DFT results

Q: What does r²SCAN with hybrid band edges give for amorphous Ca0.7Si0.3O0.95N0.24 on GaN (remark: a learned potential made the glass; this method failed a lab check: barrier for electrons)?
A: The electron barrier is 1.515 eV.

Task: estimate the r²SCAN with hybrid band edges result for amorphous Tb₀.₆Hf₀.₄O₁.₇/GaN (remark: a learned potential made the glass; 4f levels left out).
Answer: hole barrier 1.23 eV

Task: estimate the r²SCAN+rVV10 result for Fd-3m C(110) on P-3m1 HfS2(0001).
Answer: shortest distance across 1.87 Å

Task: estimate the r²SCAN result for 4H-SiC(0001) contacted by ZrOs₂.
Answer: interface energy 1.19 J/m²